First-principles data

UCu2Ge2(100) surface (I4/mmm, tetragonal), 6.0 Å film / r2SCAN meta-GGA / work function Φ 4.1 eV